Computed values

| formula | symmetry | functional | remark | E_form [eV per atom] |
|---|---|---|---|---|
| ZrTaB₄ | Immm | MS2 | doubtful: it includes the strain energy of another functional's geometry | -0.84 |
| Ca₂AuZn₃ | Cm | PET-OMat-S (machine-learned potential) | - | -0.47 |
| ordered Cs₀.₂K₀.₈F | C2/m | DFT (PBEsol) | - | -2.69 |
| RuGe₂ | Pnnm | r²SCAN+rVV10 | - | -0.05 |